Simulation summary

## rutile SnO2, Al substituting for Sn, uncharged defect with 1 unpaired spin, mean over directions
PBEsol (partly with r2SCAN force constants) + T-matrix and Boltzmann transport results
remark: the same calculation in r2SCAN missed its lab check; leaves out scattering by the defect's spin or reorientation; sensitive to a small gap between the defect's levels
κ_lat(300 K) at a defect concentration of 1×10¹⁷ cm⁻³: 38.3 W/m-K
300 K lattice thermal conductivity at a defect density of 1E18 cm-3: 38.2 W/m-K
phononic thermal conductivity at 300 K with 1 × 10¹⁹ defects per cubic centimetre: 36.5 W/m-K
lattice contribution to the thermal conductivity at 300 K with 1 × 10²⁰ defects per cm³: 27.0 W/m-K
κ_lat(300 K) at a defect concentration of 1×10²¹ cm⁻³: 11.8 W/m-K

## zincblende BP, C interstitial, uncharged
HSE06 (partly with r2SCAN force constants) + T-matrix and Boltzmann transport results
remark: the same calculation in r2SCAN missed its lab check; rough, as it's largely extrapolated to long waves; from a small supercell, whose images affect the defect strongly
κ_lat(300 K) at a defect concentration of 1×10²¹ cm⁻³: 39.9 W/m-K

## 4H-SiC, Mn substituting for C, 4H structure, Mn relaxed from the quasi-cubic C site to an interstitial-like position next to the vacancy, defect charge +1, 2 unpaired spins, no electron-phonon scattering, defect density 1e20 cm^-3, orientationally averaged
PBEsol (partly with r2SCAN force constants) + T-matrix and Boltzmann transport results
remark: the same calculation in r2SCAN missed its lab check on dopants that give free carriers; the defect's scattering is probably a little low; leaves out scattering by the defect's spin or reorientation; from a small supercell, whose images affect the defect strongly
κL (300 K, boundary MFP 20 nm): 21.2 W/m-K
κL (300 K, boundary MFP 100 nm): 38.9 W/m-K
κL (300 K, boundary MFP 1000 nm): 62.8 W/m-K

## B4 ZnO, Mg interstitial, +2 charge state, 1 × 10²⁰ defects per cm³, excluding scattering by free carriers, isotropic average
r2SCAN + T-matrix and Boltzmann transport results
remark: this method missed its lab check on dopants that give free carriers; the defect's scattering is probably a little low; rough, as an atom is too loosely held to be harmonic
lattice thermal conductivity κL at 300 K with the defect modeled as a massless force-constant perturbation: 26.3 W/m-K

## wurtzite GaN, Mn substituting for Ga, 1 × 10^20 defects per cm^3, each with charge +2 and 2 unpaired electrons, no scattering by free carriers, mean over crystal directions
HSE06 (partly with r2SCAN force constants) + T-matrix and Boltzmann transport results
remark: the same calculation in r2SCAN missed its lab check on dopants that give free carriers; leaves out scattering by the defect's spin or reorientation; the change in the bonds probably reaches beyond the atoms calculated; from a small supercell, whose images affect the defect strongly
κ_lat at 300 K with the defects modeled as pure mass disorder: 220 W/m-K

## beta-Ga2O3 [C2/m], C substituting for O, 3-coordinated O site (two tetrahedral Ga neighbors), q = -1, 1 unpaired electron(s), free-carrier scattering excluded, 1e20 cm^-3, isotropic average
r2SCAN + T-matrix and Boltzmann transport results
remark: this method missed its lab check on dopants that give free carriers; the defect's scattering is probably a little low; leaves out scattering by the defect's spin or reorientation
LTC at 300 K with the defect modelled solely by changes in interatomic force constants: 17.7 W/m-K

## zincblende GaAs [F-43m], Zr substituting for Ga, charge-neutral, 1 unpaired spin
HSE06 (partly with r2SCAN force constants) + T-matrix and Boltzmann transport results
remark: the same calculation in r2SCAN missed its lab check; leaves out scattering by the defect's spin or reorientation; from a small supercell, whose images affect the defect strongly
κ_lat(300 K) at a defect concentration of 1×10¹⁷ cm⁻³: 45.9 W/m-K
300 K lattice thermal conductivity at a defect density of 1E18 cm-3: 43.8 W/m-K
phononic thermal conductivity at 300 K with 1 × 10¹⁹ defects per cubic centimetre: 35.4 W/m-K
lattice contribution to the thermal conductivity at 300 K with 1 × 10²⁰ defects per cm³: 20.4 W/m-K
κ_lat(300 K) at a defect concentration of 1×10²¹ cm⁻³: 7.97 W/m-K

## periclase (MgO), Zn interstitial, uncharged
HSE06 (partly with r2SCAN force constants) + T-matrix and Boltzmann transport results
remark: the same calculation in r2SCAN missed its lab check
κ_lat(300 K) at a defect concentration of 1×10¹⁷ cm⁻³: 54.8 W/m-K
300 K lattice thermal conductivity at a defect density of 1E18 cm-3: 54.1 W/m-K
phononic thermal conductivity at 300 K with 1 × 10¹⁹ defects per cubic centimetre: 48.9 W/m-K
lattice contribution to the thermal conductivity at 300 K with 1 × 10²⁰ defects per cm³: 30.0 W/m-K
κ_lat(300 K) at a defect concentration of 1×10²¹ cm⁻³: 10.7 W/m-K